Relaxed structures from a DFT study of the reaction Al-O + H2 → Al-H + H-O of one molecule with one Al-O bond in amorphous Zr2Al2O7

They can include metastable forms, forms that only their symmetry keeps from distorting, and reference structures, such as a clean host or a free molecule. Many lattices were held, and may come from another functional. Learned potentials proposed many of the starting structures, and made any amorphous part.

A cell of the film after the reaction (20 Al, 2 H, 70 O and 20 Zr atoms), relaxed in r2SCAN+rVV10:
112
Lattice="10.6867 0.0143 -0.0203 0.0135 10.9245 -0.0034 -0.0197 -0.003 10.4677" pbc="T T T"
Al 3.96 2.634 0.015
O 8.257 8.15 -0.013
O 8.619 0.46 0.101
O 5.722 2.609 0.143
O 7.818 4.24 0.333
O 5.894 10.356 0.316
Zr 2.679 7.712 0.395
O 0.495 1.021 0.599
O 2.012 5.611 0.847
O 9.632 6.117 0.808
Al 9.555 4.258 1.024
O 2.934 2.992 1.422
O 5.069 4.612 1.524
O 2.031 10.114 1.594
Zr 5.404 6.544 1.696
O 10.126 9.619 1.754
O 7.711 9.66 1.776
Zr 6.813 3.144 1.885
Zr 8.905 7.876 1.952
O 4.041 8.118 2.005
Zr 9.122 0.509 2.073
Zr 2.06 1.278 2.14
O 8.959 2.794 2.071
O 1.33 7.585 2.093
Al 6.217 10.599 2.075
O 7.068 1.169 2.267
O 7.268 6.538 2.314
O 0.086 4.306 2.42
Al 1.022 5.861 2.45
Al 0.881 9.178 2.633
O 3.934 0.447 2.88
Zr 3.721 4.139 3.081
O 0.189 1.372 3.153
O 5.314 2.725 3.277
O 10.111 6.473 3.445
Al 10.273 3.038 3.55
O 4.632 6.021 3.534
Zr 3.759 9.413 3.528
H 9.777 5.568 3.553
O 5.858 9.77 3.589
O 7.239 4.392 3.721
O 2.111 5.333 3.812
H 10.318 8.637 3.763
O 2.592 2.465 3.858
O 8.016 7.965 4.008
O 1.746 9.581 4.098
O 8.641 10.683 4.113
Al 7.36 6.174 4.17
Al 7.304 9.545 4.726
Zr 4.176 1.53 4.753
O 9.059 2.471 4.847
Al 6.336 3.32 4.865
O 4.61 3.769 5.221
O 0.312 3.925 5.175
Al 4.479 6.621 5.178
O 4.065 8.301 5.187
Al 9.482 0.784 5.267
Zr 9.76 7.71 5.322
O 6.169 1.588 5.466
O 3.476 10.688 5.472
Al 1.654 5.236 5.592
O 8.626 5.927 5.623
O 6.195 6.441 5.551
O 0.578 0.701 5.717
Al 1.601 10.1 5.792
O 0.721 6.659 6.081
O 3.362 5.756 6.195
O 6.125 9.871 6.163
O 7.122 3.945 6.34
Zr 9.192 3.989 6.314
O 8.24 8.802 6.251
O 0.08 9.238 6.331
O 3.238 2.097 6.56
O 8.649 0.391 6.746
Al 4.25 9.52 6.721
Zr 1.272 2.23 6.862
Al 7.02 5.716 6.995
Zr 3.959 3.917 7.218
O 2.427 9.302 7.225
Zr 6.591 0.836 7.347
O 1.819 4.225 7.25
Al 6.77 8.639 7.413
Al 9.288 9.776 7.545
O 10.094 2.785 7.582
O 5.018 8.146 7.67
O 5.446 2.555 7.935
Zr 1.101 7.77 7.877
O 5.466 5.274 8.059
O 7.314 7.103 8.08
O 9.755 8.065 8.11
O 4.874 10.808 8.053
O 8.318 4.888 8.177
O 7.522 9.889 8.518
O 1.346 1.443 8.648
Al 4.533 6.759 8.61
O 7.859 2.002 8.66
O 0.219 5.963 8.738
O 2.729 6.646 8.832
O 10.372 10.603 8.754
Zr 6.791 3.587 9.058
O 3.354 3.765 9.28
Zr 9.001 6.607 9.276
Zr 9.909 1.621 9.356
Zr 1.511 4.694 9.565
Al 4.5 10.628 9.751
O 1.042 8.51 9.855
O 3.335 9.367 9.863
Zr 1.517 10.555 9.891
O 10.571 3.585 10.171
O 4.744 6.949 10.323
Al 7.626 9.865 10.34
O 3.374 0.948 10.374

A cell of the film with the gas or its products, at a minimum along the reaction's path (20 Al, 2 H, 70 O and 20 Zr atoms), relaxed in r2SCAN+rVV10:
112
Lattice="10.9056 -0.0565 -0.1702 -0.058 10.5838 0.0321 -0.1712 0.032 10.5591" pbc="T T T"
O 9.131 2.993 -0.073
Al 7.528 7.117 -0.091
O 3.364 5.045 0.096
Zr 4.071 7.016 0.229
Al 2.317 9.475 0.194
Zr 9.948 5.379 0.425
O 6.042 6.357 0.39
O 6.128 3.749 0.471
O 0.627 4.036 0.723
O 4.092 9.069 0.732
O 9.203 0.076 1.081
O 8.832 7.069 1.098
Zr 6.972 10.202 1.245
O 2.352 6.947 1.392
Zr 4.915 2.145 1.464
Zr 10.458 2.493 1.487
O 7.397 1.851 1.698
Al 6.091 5.085 1.713
O 3.256 0.987 1.845
Zr 2.122 4.945 1.835
O 6.557 8.352 1.965
O 2.067 9.447 2.032
O 5.478 0.261 2.322
O 9.22 3.974 2.291
O 3.389 3.398 2.358
O 4.64 5.918 2.362
O 0.409 0.853 2.472
O 0.196 5.986 2.486
Al 3.848 9.858 2.471
Zr 1.174 7.893 2.8
Zr 8.415 7.818 2.907
O 10.306 8.807 2.889
Al 9.748 10.523 2.865
O 5.828 3.562 2.963
O 7.092 5.991 2.989
O 0.823 3.371 3.18
O 8.049 9.933 3.209
Al 5.542 7.218 3.341
Zr 2.109 1.569 3.424
Zr 7.611 2.636 3.591
O 4.206 8.403 3.585
O 9.459 1.556 3.806
O 2.608 5.563 3.851
Zr 10.341 4.671 3.957
Zr 4.232 4.293 4.196
O 3.312 0.048 4.254
O 9.311 6.637 4.329
O 6.907 7.92 4.5
O 6.699 1.222 4.702
O 8.406 4.157 4.738
O 3.264 2.593 4.771
O 1.666 8.057 4.75
O 5.363 5.909 4.979
Al 3.481 9.038 5.207
Zr 7.112 9.852 5.203
O 0.956 0.902 5.265
Zr 7.486 5.974 5.287
Al 10.379 1.75 5.363
Al 2.333 6.444 5.375
O 0.581 5.889 5.457
Zr 4.678 1.337 5.644
O 9.273 9.297 5.586
O 5.472 3.313 5.699
O 5.129 9.842 5.707
O 0.004 3.482 5.785
Zr 10.472 7.625 6.016
O 3.61 7.477 6.255
O 2.908 5.057 6.424
O 9.261 1.242 6.63
Al 1.746 0.527 6.819
O 8.991 6.436 6.775
O 2.37 9.485 6.814
O 7.053 4.778 7.015
Zr 4.898 5.849 7.137
O 3.281 1.322 7.216
Zr 0.946 4.689 7.246
O 6.343 7.29 7.176
O 7.428 9.775 7.229
Al 9.183 10.061 7.327
Al 6.203 3.18 7.403
O 5.719 1.445 7.463
O 0.882 6.758 7.667
O 10.41 8.784 7.77
O 0.663 1.414 7.93
Al 3.246 8.304 7.909
Al 8.518 5.221 7.971
O 9.98 4.197 8.064
Al 6.363 8.752 8.148
O 4.775 3.996 8.209
O 4.69 9.358 8.395
Zr 9.572 2.188 8.532
O 7.518 2.837 8.618
O 1.886 3.572 8.72
O 4.051 6.796 8.692
H 6.271 5.899 8.757
Zr 4.468 0.716 8.877
O 9.188 0.209 8.963
H 5.896 5.366 9.108
Al 0.506 7.902 9.153
Al 1.676 1.84 9.385
Al 3.503 3.938 9.391
O 2.271 8.226 9.435
O 2.492 0.26 9.575
O 8.226 5.843 9.568
O 7.01 8.727 9.814
O 3.615 2.348 10.137
O -0.014 6.553 10.128
O 5.988 1.1 10.317
O 0.155 1.597 10.389
Al 10.145 10.489 10.377
Al 7.19 2.635 10.45
O 0.324 9.224 10.508

A cell of the film after the reaction (20 Al, 2 H, 70 O and 20 Zr atoms), relaxed in r2SCAN+rVV10:
112
Lattice="10.9056 -0.0565 -0.1702 -0.058 10.5838 0.0321 -0.1712 0.032 10.5591" pbc="T T T"
Al 7.342 2.577 -0.103
O 9.121 2.856 -0.066
O 3.346 5.063 0.093
O 6.178 6.267 0.066
Zr 4.035 7.044 0.22
Al 2.271 9.448 0.188
Zr 9.923 5.36 0.425
O 6.14 3.768 0.5
O 0.614 4.025 0.691
O 4.031 9.072 0.74
O 8.817 7.141 0.979
O 9.172 0.051 1.075
Zr 6.907 10.151 1.238
O 2.3 6.956 1.345
Zr 4.88 2.141 1.476
Zr 10.47 2.459 1.463
O 7.333 1.834 1.711
Zr 2.097 4.941 1.809
Al 6.135 5.058 1.764
O 3.197 1.024 1.875
O 6.458 8.288 2.02
O 2.014 9.454 2.034
O 4.728 6.082 2.142
O 5.408 0.251 2.325
O 9.215 3.932 2.261
O 3.416 3.468 2.362
O 0.363 0.825 2.499
O 0.168 5.977 2.471
Al 3.788 9.864 2.487
Zr 8.371 7.77 2.841
Zr 1.147 7.881 2.804
O 7.152 5.952 2.946
O 10.271 8.775 2.871
Al 9.692 10.486 2.854
O 5.809 3.593 3.007
O 0.829 3.362 3.16
O 8.001 9.885 3.195
Al 5.508 7.266 3.319
Zr 2.046 1.517 3.47
Zr 7.588 2.588 3.586
O 4.124 8.391 3.598
O 9.415 1.504 3.823
O 2.652 5.637 3.781
Zr 10.304 4.634 3.938
Zr 4.161 4.258 4.248
O 3.267 0.027 4.268
O 9.294 6.615 4.299
O 6.889 7.886 4.506
O 6.662 1.228 4.739
O 8.373 4.128 4.724
O 3.225 2.552 4.786
O 1.558 8.031 4.783
O 5.356 5.891 4.892
Al 3.469 9.038 5.229
Zr 7.088 9.822 5.209
O 0.922 0.846 5.295
Zr 7.487 5.956 5.276
Al 2.308 6.43 5.348
Al 10.342 1.7 5.37
O 0.581 5.819 5.414
O 9.222 9.238 5.584
Zr 4.652 1.33 5.693
O -0.025 3.432 5.746
O 5.105 9.842 5.698
O 5.374 3.345 5.797
Zr 10.477 7.592 5.967
O 3.579 7.451 6.231
O 2.928 5.004 6.32
O 9.25 1.183 6.64
O 9.018 6.36 6.751
O 2.395 9.467 6.82
Al 1.723 0.489 6.852
O 7.031 4.792 7.039
Zr 4.88 5.837 7.068
O 3.255 1.3 7.25
Zr 0.915 4.638 7.211
O 6.255 7.263 7.173
O 7.393 9.776 7.236
Al 9.168 9.999 7.32
O 5.669 1.474 7.516
Al 6.186 3.203 7.465
O 0.896 6.706 7.621
O 10.489 8.788 7.692
O 0.661 1.427 7.942
Al 3.277 8.271 7.901
O 9.988 4.122 8.027
Al 8.525 5.166 7.972
Al 6.456 8.692 8.236
O 4.903 4.158 8.366
O 4.718 9.311 8.372
Zr 9.565 2.126 8.541
O 7.517 2.805 8.623
O 1.919 3.584 8.676
O 4.07 6.751 8.687
H 8.086 7.761 8.669
Zr 4.462 0.636 8.905
O 9.197 0.136 8.957
Al 0.502 7.865 9.103
Al 1.703 1.844 9.387
Al 3.508 3.961 9.395
O 2.272 8.19 9.419
O 2.48 0.235 9.581
O 8.173 5.552 9.632
H 6.01 5.518 10.029
O -0.101 6.524 10.043
O 3.574 2.357 10.133
O 6.739 8.92 10.063
Al 7.549 7.258 10.151
O 5.925 1.133 10.34
O 0.176 1.549 10.398
Al 10.131 10.446 10.388
O 0.304 9.174 10.483
